Calculated properties

Formula & Space group & System & Method & Remark & Highest phonon wavenumber at q = 0 (without LO–TO splitting) [1/cm] \\
\hline
La2SH4 & R-3m & using the Ac2SH4 cell parameters & DFT-r2SCAN & without LO-TO splitting & 933 \\
IrCu2Al & F-43m & - & vdW-DF-C09 & without LO-TO splitting & 340 \\
YLuV2O8 & I-4 & - & DFT-HSE06 & without LO-TO splitting & 875 \\
RbLiZnF6 & P312 & - & DFT (LDA) & without LO-TO splitting & 506 \\
Hf2TiSe6 & P-3m1 & on the lattice of Hf2TiS6 & HSE06+D3(BJ) & without LO-TO splitting & 345 \\
LiRhS2 & P-3m1 & - & PET-MAD-S 1.6+D3(BJ) (machine-learned potential) & without LO-TO splitting & 371 \\
In2Al5As5P2 & R3m & - & PET-MAD-S 1.6 (machine-learned potential) & without LO-TO splitting & 398 \\
TaNb3AsBi3 & Pmm2 & uniaxial strain ∥ [010]: +1.2% & DFT-PBEsol & without LO-TO splitting & 240 \\